| Compound | Case | Functional | Remark | Result |
|---|---|---|---|---|
| AlSb (F-43m) with Se on 6.25% of the Sb sites (1.1×10²¹ cm⁻³) | periodic array of neutral dopants, at the undoped r2SCAN+rVV10 lattice, no spin-orbit coupling | TASK on r²SCAN geometries | not checked against measurements | E_c(L) − E_CBM in the undoped host 0.373 eV; L-valley energy shift with respect to the CB edge due to doping -0.034 eV; CBM-referenced Gamma-valley energy of the dopant-free host 0.956 eV |
| ZnTe (F-43m) with Br on 3.12% of the Te sites (5.6×10²⁰ cm⁻³) | periodic array of neutral dopants, at the undoped r2SCAN+rVV10 lattice, no spin-orbit coupling | HSE06 on r²SCAN geometries | not checked against measurements | E_c(L) − E_CBM in the undoped host 0.396 eV; L-valley energy shift with respect to the CB edge due to doping 0.193 eV |
| crystalline GaP (F-43m) containing 6.25 C_P impurities per hundred P sites (1.5×10²¹ cm⁻³) | periodic charge-neutral doping, pristine r2SCAN lattice constants, SOC not included | LAK on r²SCAN geometries | not checked against measurements | E_c(L) − E_CBM in the undoped host 0.234 eV; L-valley energy shift with respect to the CB edge due to doping -0.066 eV; CBM-referenced Gamma-valley energy of the dopant-free host 0.657 eV |